Computed values

formula; symmetry; case; functional; remark; result
B4 ZnO; -; Cu_Zn–S_O pair; hybrid DFT (HSE06); "Cu_Zn–S_O(+4) may not be converged; Cu_Zn–S_O can rearrange into a lower defect; the host may rearrange around S_O(+2)"; binding energy E_b (p-type limit, E_F = E_v, > 0 is attractive) 1.21 eV
orthorhombic InAsSe3; Cmc21; point defect F_Se, Wyckoff position 4a at (0, 0.42, 0.32), chemical potentials most favourable to the defect; r²SCAN+rVV10 with HSE06 band edges; further charges may be stable; "ΔE_f(q = +1) with the Fermi energy at the VBM -0.04 eV; ΔE_f(q = 0) with the Fermi energy at the VBM 1.18 eV"
hexagonal InGaO3; P63/mmc; point defect H_i, defect formation energy minimized over growth conditions; r²SCAN with HSE06 band edges; -; "ΔE_f(q = +1) with the Fermi energy at the VBM -1.61 eV; ΔE_f(q = 0) with the Fermi energy at the VBM 1.64 eV"
hexagonal GeO2; -; point defect B_Ge; PBE0; the host may rearrange around B_Ge(+1); charge-state transition level (0/+) referenced to the VBM 0.81 eV
scheelite-type YVO4; I41/a; (1 1 2) face, terminated by O over O; DFT (r2SCAN); -; outward relaxation of surface O atoms relative to the slab center -0.08 angstrom
2-MnP4; -; (1 0 -1) face, terminated by P over P and Mn; DFT (r2SCAN); -; average surface stress (f_xx + f_yy)/2 (positive in tension) 2.4 N/m
alpha-Al2O3; -; C_Al–Y_Al pair; DFT (r2SCAN); the host may rearrange around C_Al–Y_Al(+3); binding energy E_b (C_Al (q = +2) + Y_Al (q = +1) → (C_Al-Y_Al) (q = +3), > 0 is attractive) 0.31 eV
LaFe3(BO3)4; R32; (11-23) surface, ending in O over half a plane of O, La (out of LaO), half a plane of B, half a plane of O, O, BO, half a plane of Fe, O (out of 3 O) and O, from the bulk band edges; hybrid DFT (HSE06); -; IP 7.30 eV
orthorhombic SrAu2Al; Pnma; (1 0 1) face, terminated by Sr over Au; DFT (r2SCAN); -; surface energy 0.95 J/m^2
CrxMn1−xAs (x = 0.5); P63/mmc; randomly substituted solid solution; DFT (r2SCAN); -; "mean nearest-neighbour Cr–Cr distance 2.95 angstrom; average Cr–Mn nearest-neighbor distance 2.94 angstrom; average Cr–As nearest-neighbor distance 2.58 angstrom; mean nearest-neighbour Mn–Mn distance 2.92 angstrom; average Mn–As nearest-neighbor distance 2.59 angstrom"
IrAs3; Im-3; (110) surface, ending in half a plane of As over 2 As; DFT (r2SCAN); -; "mean E_surf 1.49 J/m^2; directionally averaged mean tensile surface stress f 0.2 N/m"
LaBiOSe2; P4/nmm; (001) surface, ending in Se over Bi, from the bulk band edges; hybrid DFT (HSE06); -; IP 5.72 eV
tetragonal MgFeIr4Ga2; P4/mmm; (1 0 1) face, terminated by a half layer of Ir over 2 Ga, 2 Ir and MgFe; DFT (r2SCAN); -; vacuum work function 4.83 eV
monoclinic CaAl2O4; P21/m; (0 1 0) face, terminated by CaAl2O4 over CaAl2O4; DFT (r2SCAN); -; surface energy 1.11 J/m^2
tetragonal BaAgSeF; P4/nmm; (1 0 0) face, terminated by BaAgSeF over BaAgSeF; DFT (r2SCAN); -; "outward relaxation of surface Ag atoms relative to the slab center -0.45 angstrom; outward relaxation of surface Ba atoms relative to the slab center -0.16 angstrom; outward relaxation of surface Se atoms relative to the slab center 0.09 angstrom; outward relaxation of surface F atoms relative to the slab center 0.06 angstrom"
rhombohedral GaZr2(PO4)3; R-3c; (01-12) face, terminated by a half layer of GaO2 over PO2, from the bulk band edges; DFT (r2SCAN); -; IP 7.60 eV